First-principles data

Calculations on Mg2BeGa4Al2Te12 [C2] with r²SCAN yield a bulk modulus K of 33 GPa.
With r²SCAN, we obtain for Ba4Ni21Ga11 [Pmm2] a bulk modulus K of 72 GPa.
With PBEsol, we obtain for La6Cu5Sb8 [I-4] a bulk modulus K of 76 GPa.
Calculations on ilmenite-type VCuO3 [#148] with r²SCAN+U yield a bulk modulus K of 147 GPa.
With r²SCAN, we obtain for Ta7C6 [I4/mmm] a bulk modulus K of 317 GPa.
With r²SCAN+rVV10, we obtain for Sc3Zr5N8 [R-3m] a bulk modulus K of 248 GPa.
With r²SCAN, we obtain for Al3HgLiSi3O12 [#2] a bulk modulus K of 63 GPa.
Calculations on ZnBa2 [#139] with PBEsol yield a bulk modulus K of 16 GPa.
With r²SCAN, we obtain for GaB31N32 [P-43m] a bulk modulus K of 381 GPa.
Calculations on In2SbTe [#123] with r²SCAN+rVV10 yield a bulk modulus K of 55 GPa.
With r²SCAN, we obtain for BaIr2P2 [C2/c] a bulk modulus K of 141 GPa.
Calculations on Zn2CuNi [#123] with r²SCAN yield a bulk modulus K of 151 GPa.
Calculations on SnHg7P4Br6 [#198] with r²SCAN+rVV10 yield a bulk modulus K of 45 GPa.
In the lab, Y2Si2O7 (P21/c) shows a bulk modulus of 112 GPa (γ, ceramic). Calculations on gamma-Y2Si2O7 [P21/c] with r²SCAN yield a bulk modulus K of 143 GPa.
With r²SCAN, we obtain for ZrHfN2IBr [#11] a bulk modulus K of 30 GPa.
Calculations on RuDyB2 [#62] with PBEsol yield a bulk modulus K of 202 GPa.
With r²SCAN, we obtain for PtPdSe2 [#84] a bulk modulus K of 118 GPa.
With r²SCAN+rVV10, we obtain for Li2H3IO6 [#11] a bulk modulus K of 56 GPa.
Calculations on YNi3B2 [P6/mmm] with r²SCAN yield a bulk modulus K of 202 GPa.
Calculations on ScHfN2 [P4/nmm] with r²SCAN yield a bulk modulus K of 248 GPa.
Calculations on Pd4B [#194] with r²SCAN yield a bulk modulus K of 168 GPa.
With r²SCAN+rVV10, we obtain for Rb2MgSb4O12 [R-3] a bulk modulus K of 96 GPa.
Calculations on Os2ZrHo2Si3 [#63] with r²SCAN yield a bulk modulus K of 142 GPa.
Calculations on PdSeBr [#131] with r²SCAN yield a bulk modulus K of 35 GPa.